Simulation summary

compound, space group, system, functional, electronic DOS in a window of about ±0.4 eV centered on the Fermi energy [states/eV per atom], energy difference ΔE with respect to the unstrained lattice [meV/atom], average in-plane stress (tensile positive) [GPa]
ordered NiGe₀.₁₂₅Si₀.₈₇₅, "Pm, no. 6", "ε_biax = +3% in the (100) plane, all other strains zero", r²SCAN, 0.306, 23.55, 9.375